Computed values

Q: What does DD-PBE0 on HSE06 geometries give for the (Sn_Hf–S_O) defect complex in monoclinic hafnium(IV) oxide (charge -1, spin 1/2, on the O site with 3 Hf at a mean 2.08 Å, about C1 symmetry, nucleus: Sn with 4 O at 2.04 to 2.27 Å and 1 S at 2.38 Å, part of the defect and with the most spin) (remark: this charge is never the stable one)?
A: The spin density integrated over the atom's Voronoi cell is 0.350 electrons.

Q: What does DD-PBE0 on HSE06 geometries give for In on Ge's site next to a vacancy of Ge in diamond-cubic Ge (Fd-3m) (at the measured lattice, charge -2, spin 1/2, about C2h symmetry, nucleus: Ge with 3 Ge at 2.46 to 2.49 Å and 1 In at 2.83 Å, 3.74 Å from the atom with the most spin, mean of 2 alike) (remark: probably depends on the cell's size; sensitive to the k-mesh)?
A: The spin density integrated over the atom's Voronoi cell is 0.001 electrons.

Q: What does HSE06 give for the (P_N–Ca_Ga) defect complex in wurtzite gallium mononitride (charge 0, spin 1/2, about C3v symmetry, nucleus: P with 3 Ga at 2.23 Å and 1 Ca at 2.61 Å, part of the defect and with the most spin)?
A: The spin density integrated over the atom's Voronoi cell is 0.634 electrons, the s-orbital spin population in the atom's PAW sphere is 0.012 electrons, the spin-up minus spin-down p occupation in the atom's PAW sphere is 0.369 electrons and the integrated d spin density inside the atomic PAW sphere is 0.001 electrons.

Task: estimate the HSE06 result for Ag_In in bixbyite diindium trioxide (Ia-3, no. 206) (charge -1, spin 1/2, on the In site with 6 O at a mean 2.19 Å, about C2 symmetry, nucleus: Ag with 6 O at 2.12 to 2.52 Å, part of the defect and with the most spin).
Answer: spin density integrated over the atom's Voronoi cell 0.512 electrons, s-orbital spin population in the atom's PAW sphere -0.006 electrons, spin-up minus spin-down p occupation in the atom's PAW sphere -0.004 electrons and integrated d spin density inside the atomic PAW sphere 0.536 electrons

Task: estimate the r²SCAN on HSE06 geometries result for Zn on Y's site in cubic Y2O3 (Ia-3) (charge -2, spin 1/2, on the Y site with 6 O at a mean 2.28 Å, about C1 symmetry, nucleus: Y with 6 O at 2.29 to 2.32 Å, 3.12 Å from the atom with the most spin) (remark: this charge is never the stable one).
Answer: spin density integrated over the atom's Voronoi cell 0.088 electrons

Task: estimate the r²SCAN on HSE06 geometries result for the (V_Zr–W_Hf) defect complex in ordered Hf₀.₅Zr₀.₅O₂ (Pc, no. 7) (polar orthorhombic phase, Hf and Zr in alternate (001) planes, charge -3, spin 1/2, about C1 symmetry, nucleus: Zr with 7 O at 2.04 to 2.25 Å, 3.47 Å from the atom with the most spin).
Answer: spin density integrated over the atom's Voronoi cell 0.005 electrons

Q: What does r²SCAN on HSE06 geometries give for the (N_O–B_Si) defect complex in zircon-type hafnium(IV) silicate (charge -1, spin 1/2, about Cs symmetry, nucleus: O with 1 Si at 1.62 Å and 2 Hf at 2.11 to 2.25 Å, 2.86 Å from the atom with the most spin, mean of 2 alike)?
A: The spin density integrated over the atom's Voronoi cell is 0.008 electrons.

Task: estimate the DD-PBE0 on HSE06 geometries result for the (Zr_Si–Zr_Si) defect complex in alpha-quartz silicon(IV) oxide (P3₂21, no. 154) (charge -1, spin 1/2, about C1 symmetry, nucleus: Si with 4 O at 1.58 to 1.63 Å, 5.15 Å from the atom with the most spin) (remark: a lower, rearranged state exists).
Answer: spin density integrated over the atom's Voronoi cell 0.004 electrons

Task: estimate the r²SCAN on HSE06 geometries result for the (Te_Si–Sb_Si) defect complex in diamond cubic elemental silicon (charge 0, spin 1/2, about C3v symmetry, nucleus: Si with 3 Si at 2.33 to 2.34 Å and 1 Te at 2.57 Å, with the most spin, mean of 3 alike) (remark: the cell is far too small for this state).
Answer: spin density integrated over the atom's Voronoi cell 0.092 electrons

Task: estimate the PBEsol on HSE06 geometries result for Ta on Sn's site next to Zn on Sn's site in rutile SnO2 (P42/mnm) (charge 0, spin 1/2, about Cs symmetry, nucleus: Sn with 6 O at 2.01 to 2.08 Å, 4.7 Å from the atom with the most spin).
Answer: spin density integrated over the atom's Voronoi cell -0.001 electrons

Task: estimate the PBEsol on HSE06 geometries result for the (V_C–Sc_Si) defect complex in 4H-carborundum (4H polytype, charge 0, spin 1/2, on the hexagonal site of C and the quasi-cubic site of Si, about Cs symmetry, nucleus: Si with 3 C at 1.86 to 1.88 Å, with the most spin).
Answer: spin density integrated over the atom's Voronoi cell 0.276 electrons

Task: estimate the r²SCAN on HSE06 geometries result for the (V_O–N_O) defect complex in zircon (ZrSiO₄) (charge 0, spin 1/2, about Cs symmetry, nucleus: Si with 2 O at 1.63 Å and 1 N at 1.64 Å, with the most spin) (remark: this charge is never the stable one).
Answer: spin density integrated over the atom's Voronoi cell 0.446 electrons

Task: estimate the r²SCAN on HSE06 geometries result for the (Mg_Zr–Cl_O) defect complex in m-zirconium(IV) oxide (charge 0, spin 1/2, on the O site with 3 Zr at a mean 2.09 Å, about C1 symmetry, nucleus: O with 3 Zr at 2.06 to 2.17 Å, 2.56 Å from the atom with the most spin) (remark: this charge is never the stable one).
Answer: spin density integrated over the atom's Voronoi cell 0.101 electrons

Q: What does r²SCAN on HSE06 geometries give for the (V_Al–Hf_Al) defect complex in corundum (aluminum(III) oxide) (charge +2, spin 2, about C1 symmetry, nucleus: Hf with 6 O at 1.93 to 2.22 Å, part of the defect, 4.4 Å from the atom with the most spin) (remark: the ground state is unsure)?
A: The spin density integrated over the atom's Voronoi cell is -0.003 electrons.

Q: What does DD-PBE0 on HSE06 geometries give for the (Ga_As–As_Ga) defect complex in zinc-blende gallium monoarsenide (charge +1, spin 1/2, about Cs symmetry, nucleus: As with 4 Ga at 2.45 to 2.46 Å, 8.0 Å from the atom with the most spin, mean of 2 alike) (remark: probably depends on the cell's size; sensitive to the k-mesh)?
A: The spin density integrated over the atom's Voronoi cell is 0.023 electrons.

Q: What does PBEsol on HSE06 geometries give for Al on La's site next to Y on La's site in hexagonal La2O3 (P-3m1) (charge -1, spin 1/2, about Cs symmetry, nucleus: La with 7 O at 2.41 to 2.94 Å, 3.64 Å from the atom with the most spin, mean of 2 alike)?
A: The spin density integrated over the atom's Voronoi cell is 0.101 electrons.